{"compound": "methylated a-SiO₂ (SiOCH model) with 2.8 Si-CH₃ and 1.4 OH per nm²", "system": "dicarbonyl(cyclopentadienyl)(ethyl)ruthenium adsorbed on a full inhibitor layer of acetic acid (bound by AcOH + OH* → C2H3O2* + H2O; 0.7 per nm²), cell footprint 1.45 nm², gas pressure set to 10 Pa", "method": "transition-state theory on HSE06-D3(BJ)//r2SCAN+rVV10", "remark": "not checked against measurements; one patch of a glass that a learned potential made; the slab may have a lower form; with estimated vibrations", "log10 of the equilibrium site occupancy (fraction of sites) by the intact molecule at 250 °C, neglecting reactions": -8.4}